DFT results

formula, space group, theory, remark, ΔH_mix relative to Zn₂Sn₂As₃Sb (C2) and Zn₂Sn₂P₃Sb (C2) [meV atom⁻¹]
triclinic Zn₂Sn₂AsP₂Sb, "P1, No. 1", DFT-PBEsol, -, -2.640
Zn4Sn4AsP5Sb2, P1, hybrid DFT (HSE06), doubtful: it includes the strain energy of another functional's geometry, -0.603